r2SCAN+rVV10 predicts that CsPb [I41/acd] has a cell volume per atom of 46.8 Å³/atom. r2SCAN gives the (101) surface of Ta2C [Pbcn] an E_surf of 3.41 J/m2. r2SCAN predicts that the KNbO2(0001) surface [P6_3/mmc, #194] has a VBM depth below vacuum of 2.69 eV. r2SCAN+rVV10 gives a neutral silver vacancy in Li3Ag4Cd6In7S20 [I-4, #82] (Ag-rich) a ΔE_f of 1.39 eV. r2SCAN+D4 gives the (1 0 -2) facet of tantalum triselenide (TaSe3) [P2_1/m, #11] (remark: perhaps lowered by a distortion) an E_surf of 0.25 J/m2. r2SCAN+rVV10 predicts that O'-form diphosphorus pentoxide has an E_ST (hole) of 1.09 eV and a single-particle level of the hole polaron measured from the VBM of 2.62 eV. HSE06+D3 predicts that BiInF8 [P-1, #2] has a formation energy of -2.12 eV per atom. r2SCAN+U gives brannerite-type magnesium metavanadate [C2/m, #12] a mass density of 3.66 g/cm^3 and an energy above the lowest-energy combination of other phases of 12 meV per atom. PBEsol gives Zr7ReN8 [Fm-3m, #225] a B_0 of 282 GPa. r2SCAN gives SrLa5Al8Th2O24 [P-4m2, #115] a cell volume per atom of 10.9 Å³/atom. r2SCAN predicts that the (103) surface of Fe4CoAl [P4/mmm] has an E_surf of 2.31 J/m2. r2SCAN gives BaPdCl6 [R-3, #148] a calculated band gap E_g of 1.45 eV.